Simulation summary

Al6P5Sb (100) in #5, 11.8 Å thin film by HISS → ionisation energy 6.03 eV
TiSi3C4 in #8 by PBEsol (remark: doubtful) → effective mass of electrons 0.49 m0
Ni2AgAl3 in P3m1, (11-20) surface, 8.3 Å film by PET-OMat-S (machine-learned potential) → specific surface energy 1.24 J/m2
CuZnCr4S8 in I-4m2 by r2SCAN → a-axis lattice constant 7.016 Å, unit-cell parameter c 9.923 Å
Mo2GaC, slab cut parallel to the (10-10) plane, about 8 Å thick, with aluminum in place of the outermost gallium by HSE06 → calculated band gap 0.00 eV
Li4Ca2MgSi2N6 in #12 by r2SCAN+rVV10 → calculated largest energy gap near the Fermi level 3.774 eV, calculated HOMO-LUMO gap 3.774 eV
TiNb5W2Co4 in I4/mmm by HSE06 (remark: doubtful: it includes the strain energy of another functional's geometry) → formation energy per atom -0.21 eV/atom
TaW5Mo2 in #55, neutral W on the Ta site, 32 atoms per supercell, pure elements as reference by PBEsol → defect formation energy 0.45 eV